First-principles data

Calculations on Ge_Al in rhombohedral W3Mo3Al2 (R32, #155) (1 in 8) with r²SCAN+rVV10 yield a substitution energy of 0.39 eV.
With r²SCAN, we obtain for Ag_Au in tetragonal Zr2AuAl2 (P4/mbm, #127) (1 in 8) a substitution energy of 1.20 eV.
With PBEsol, we obtain for S substituting for O (4-fold site) in Mn2Sb2O7 (Fd-3m) (1 in 28) (remark: not the ground state) a substitution energy of 0.86 eV.
Calculations on Nb_Ti in triclinic Tl3TiOF5 (P1, #1) (1 in 4) with SevenNet-0 (machine-learned potential) yield a substitution energy of 1.69 eV.
With LDA, we obtain for In substituting for Si in Co2ZrSi2 (I4/mmm) (1 in 10) (remark: doubtful: it includes the strain energy of another functional's geometry) a substitution energy of 3.26 eV.
Calculations on Na substituting for Ti in half-Heusler TiPtGe (F-43m) (1 in 8) with LDA (remark: doubtful: it includes the strain energy of another functional's geometry) yield a substitution energy of 3.27 eV.
Calculations on Ni_Li in monoclinic Li2CuO2 (dilithium cuprate) (C2/m, #12) (1 in 12) with PBEsol (remark: doubtful) yield a substitution energy of 3.02 eV.
With HSE06, we obtain for In substituting for Zn (12-fold site) in AgCu4Zn8 (C2/m) (1 in 16) (remark: doubtful) a substitution energy of 0.34 eV.